Computed values

| Formula | Case | Functional | Remark | ¹⁷O QCC (C_Q) [MHz] |
|---|---|---|---|---|
| a-InGaZnO4 obtained at a quenching rate of 270 K ps⁻¹ | O atom (bonded to 1 In, 1 Ga and 1 Zn; 3.70 Å from the defect) at interstitial H (charge -1; as a hydroxyl; nearest metals Zn at 2.4 Å, Zn at 2.5 Å, In at 2.7 Å, In at 2.8 Å and Ga at 3.2 Å) | LAK on r²SCAN geometries | such values missed their lab check; a learned potential made the glass; metals trap two of the electrons, and in HSE06 such forms are almost never as stable as charge +1 | 4.24 |